Co₂HfO₆Sn (space group R3)
functional: r²SCAN+U+rVV10
heat of formation: -2.22 eV per atom

Ir₄ThZr₃ (space group Pmm2)
functional: r²SCAN
heat of formation: -0.92 eV per atom

O₃Sc₂ (space group R-3c), no spin
functional: r²SCAN+U
heat of formation: -3.91 eV per atom
measured: O3Sc2 (cubic, Ia-3): formation enthalpy = -1909 kJ/mol

ZnGa2SiO6 (space group P21/c)
functional: r²SCAN
heat of formation: -2.25 eV per atom

tetragonal LiYO2 (space group I41/amd)
functional: r²SCAN
heat of formation: -3.14 eV per atom

CuO₆Sr₂Ta (space group R-3)
functional: PBE0
heat of formation: -2.44 eV per atom

Be₁₁Ni₂ (space group I-43m)
functional: r²SCAN
heat of formation: -0.23 eV per atom

Ti4B2N (space group Pmn21)
functional: r²SCAN
heat of formation: -1.12 eV per atom

LaThFe4Ge3Si (space group Amm2)
functional: r²SCAN
heat of formation: -0.46 eV per atom

CoGa₂O₆Pt (space group Pnnm)
functional: HSE06
heat of formation: -1.43 eV per atom

As₅RuSi₂Sn (space group P2₁/c)
functional: r²SCAN+rVV10
heat of formation: -0.15 eV per atom

Y2CoTi2N5 (space group C2/m)
functional: r²SCAN
heat of formation: -1.55 eV per atom

NiPd₅ (space group P-3m1)
functional: r²SCAN
heat of formation: -0.01 eV per atom

Ra2Ni2O5 (space group R32)
functional: r²SCAN+U
heat of formation: -1.74 eV per atom

Hg₂O₅Zn₃ (space group Cmc2₁)
functional: r²SCAN+rVV10
heat of formation: -1.10 eV per atom

Re₃W (space group P4₂/mmc)
functional: r²SCAN
heat of formation: 0.10 eV per atom